Simulation summary

Q: What does r²SCAN give for Ca3AlN3 in Cmcm?
A: The directionally averaged hole effective mass (harmonic mean) is 0.970 m₀.

Q: What does MACE-MPA-0 (machine-learned potential) give for BaSbAsO6 in P-31m?
A: The isotropic shear modulus μ (Hill approximation) is 45.46 GPa, the E_VRH is 116.7 GPa, the C11 is 210.2 GPa, the C12 is 87.18 GPa, the C13 is 39.58 GPa and the C33 is 113.5 GPa.

Task: estimate the DFT-LDA result for Fe3Sn2Ge in P6/mmm (spins up-up-down) (remark: doubtful).
Answer: average DOS within approximately ±0.2 eV of the Fermi level 1.573 states/eV per atom and ΔE vs. the FM-start solution 185.5 meV per Fe atom

Task: estimate the GGA-PBEsol result for FePd7 intermetallic in Fm-3m.
Answer: lowest zone-center optical phonon frequency (negative if imaginary) 72.44 1/cm